Compound  Symmetry  Functional  Electrons per atom (filled shells, Sn 5p)  Band centre from the Fermi level (filled shells, Sn 5p) [eV]
tetragonal ScCd₂Sn  P4/mmm  DFT-r2SCAN  3.5  -3.00